## W3SnS4Se4 in Pm, point defect As_{S} (site 1 of 4), 1 of 8 replaced
rev-vdW-DF2 results
remark: doubtful: it includes the strain energy of another functional's geometry
ΔE_sub: 2.00 eV

## Y2BiO2 in I4/mmm
vdW-DF3-opt2 results
N(E) within ~0.4 eV of EF: 0.129 states/eV per atom

## Ca2IrNi4Sb3 in C222, Cu substituting for Ni (site 3 of 3), 1 in 12
DFT-r2SCAN results
N(E) within ~0.4 eV of EF: 0.762 states/eV per atom

## InAlS3 in C2/m
r²SCAN+D3(BJ) results
computed band gap Eg: 1.87 eV

## HfZrCTe in P63mc, neutral H interstitial, 32-atom cell
DFT-HSE06 results
N(E) within ~0.4 eV of EF: 0.230 states/eV per atom

## ordered Hf0.8Zr0.2Se1.6Te0.4, neutral point defect Zr_{Hf} (site 2 of 4) in a sheet, periodic cell with 30 atoms
MS1 results
remark: doubtful: the cell may not be fully relaxed
computed HOMO-LUMO gap: 0.129 eV

## (10-10)-oriented Sr2Ag3In6 surface in P-62m, thickness t = 21.9 Å
DFT-HSE06 results
remark: doubtful
N(E) within ~0.2 eV of EF: 0.307 states/eV per atom

## Ca3MgO4 in P4/mmm, neutral point defect Mg_{Ca} (site 2 of 2), relative to the pure elements, supercell of 32 atoms
DFT-PBEsol results
energy of formation: 0.80 eV

## (001)-oriented AuAsTe surface in C2/m, thickness t = 6.6 Å
DFT-r2SCAN results
electron affinity χ: 4.38 eV

## ordered CuAlS1.5Se0.5 in C2
DFT-HSE06 results
computed largest gap near EF: 2.867 eV
computed HOMO-LUMO gap: 2.867 eV

## ordered W0.4Mo0.6S1.8Se0.2, free-standing 2D crystal
rVV10 results
remark: doubtful
electron affinity χ: 4.14 eV

## CrWCN in P3m1
MACE-MPA-0 (machine-learned potential) results
remark: without LO-TO splitting
highest Γ-point phonon frequency: 454 1/cm

## 4H-Ge, point defect Ir_{Ge} (site 2 of 2), 1 of 32 replaced
DFT-r2SCAN results
ΔE_sub: 0.85 eV

## 3R-YCuO2, point defect W_{Cu}, 1 of 13 replaced
DFT-PBEsol results
computed largest gap near EF: 0.793 eV
computed HOMO-LUMO gap: 0.000 eV
observed: undoped YCuO2 (phase not stated): optical gap = 3.5 eV

## ordered Ba2HgAs1.5P0.5 in Cm
DFT-r2SCAN results
E_f: -1.06 eV per atom

## MgZrTa2O8 in P2, point defect P_{O} (site 2 of 4), 1 of 16 replaced
DFT-PBEsol results
total spin magnetic moment of the cell: 1 μB

## LiSnBr3, neutral point defect V_{Li} in a sheet, periodic cell with 20 atoms
TASK results
remark: doubtful
VBM depth below vacuum: 6.04 eV

## Heusler TiPd2Sn in Fm-3m
TM results
N(E) within ~0.2 eV of EF: 0.608 states/eV per atom
Fermi velocity averaged over the Fermi surface: 3.416 10⁵ m/s

## Sc5Co in P-1
SevenNet-0 (machine-learned potential) results
V/N: 21.5 Å³ per atom

## ordered BaSi0.75Ge2.25 in Cm
DFT-r2SCAN results
computed band gap Eg: 0.00 eV

## Zr3MoRh2 in P-3m1, point defect Au_{Rh} (site 1 of 3), 1 of 12 replaced
DFT-PBEsol results
N(E) within ~0.4 eV of EF: 0.607 states/eV per atom

## NiPdPt6Ge4 in Pm
DFT-PBEsol results
remark: doubtful: it relaxed to a cell whose proportions differ from the given one's by over 8%
isotropic aggregate VP: 4.021 km s⁻¹
polycrystalline shear wave velocity: 1.632 km s⁻¹
Debye temperature derived from elastic moduli: 223.3 K

## NaSnGaF6 in P312
DFT-HSE06 results
cell length a: 5.513 angstrom
c: 5.018 angstrom

## (110)-oriented RuPt2Ni2Al5 surface in P4mm, thickness t = 4.2 Å
DFT-PBEsol results
N(E) within ~0.2 eV of EF: 0.556 states/eV per atom

## (110)-oriented HfNiGe surface in F-43m, thickness t = 12.3 Å
vdW-DF3-opt2 results
remark: doubtful: it includes the strain energy of another functional's geometry
surface formation energy: 2.43 J m-2

## ScNi2P2 in I4/mmm
PET-OMat-S (machine-learned potential) results
bulk elastic modulus: 157 GPa

## ZrNi3Zn2 in P-3m1
DFT-r2SCAN results
E_f: -0.32 eV per atom

## Sr2SbBr, thin film exposing the (001) face, ~10 Å thick ({100} of the parent cubic lattice)
DFT-HSE06 results
VBM depth below vacuum: 4.13 eV

## (110)-oriented Nb3Ru4Al surface in P4/mmm, thickness t = 4.3 Å
HISS results
electron work function: 4.58 eV

## (110)-oriented BaScTe3 surface in C2/m, thickness t = 11.0 Å
TASK results
computed minimum direct band gap: 1.727 eV

## Fe2AgS3 in Cmce, point defect Bi_{S} (4-fold site), 1 of 12 replaced
DFT-HSE06 results
total spin magnetic moment of the cell: 31.25 μB
largest local spin magnetic moment μ_spin: 3.679 μB

## VTeSe4 in C2/m, sheet, 3 layers
r²SCAN+D3(BJ) results
N(E) within ~0.2 eV of EF: 0.212 states/eV per atom
spin polarization ratio near the Fermi energy: 50.86 %
largest local spin magnetic moment μ_spin: 1.548 μB